Compound  Case  Functional  Remark  Result
rutile GeO2  palladium substitutional on germanium, charge 0, atom: Ge with 6 O at 1.86 to 1.92 Å, 2.9 Å from the defect  HSE06 ΔSCF on r2SCAN geometries  such values missed their lab check  Ge 2p XPS chemical shift relative to the defect-free host -0.15 eV
SiO2 on the (001) surface of relaxed Si0.25Ge0.75  Ge atom (bonded to 1 Si at 2.40 Å and 2 Ge at 2.52 to 2.54 Å; 0.0 Å from the defect's centre; 0.3 Å into the Si0.25Ge0.75 from the interface) at a Ge dangling bond (backed by two Ge and one Si) (charge -1; 0.3 Å into the Si0.25Ge0.75 from the interface) in a stack  r2SCAN ΔSCF on HSE06 geometries  atoms' shifts narrowly missed their lab check; one small model of the interface; the alloy is an ordered stand-in  EB(Ge 2p, with defect) − EB(Ge 2p, same atom without defect) -1.39 eV
pseudomorphic Si0.5Ge0.5 on Si(001)  Ge atom (bonded to 1 Si at 2.41 Å and 2 Ge at 2.45 to 2.52 Å; 2.1 Å from the defect's centre; 6.2 Å into the Si0.5Ge0.5 from the interface) at a Si vacancy (charge -1; spin moment 1 μB; 4.9 Å into the Si0.5Ge0.5 from the interface) in a stack  PBEsol ΔSCF on HSE06 geometries  atoms' shifts narrowly missed their lab check; one small model of the interface; the mean of any spin-split line  EB(Ge 2p, with defect) − EB(Ge 2p, same atom without defect) -0.66 eV